Computed values

Formula  Space group  System  Functional  Remark  Result
silicon ditelluride  -  ultrathin sheet, two layers, parallel, Te over Si  PBE+D3(BJ)  -  work function 4.79 eV
RuFe2  Fmmm  -  revTPSS  doubtful: it includes the strain energy of another functional's geometry  formation energy 0.20 eV per atom